Compound & Space group & Method & G$_{VRH}$ [GPa] & Hill Young's modulus E$_H$ [GPa] & c$_{11}$ [GPa] & c$_{12}$ [GPa] & c$_{13}$ [GPa] & c$_{33}$ [GPa] \\
\hline
InPbSb & R3m & PET-OMAD-S (machine-learned potential) & 13.73 & 36.52 & 47.92 & 28.43 & 29.83 & 50.71 \\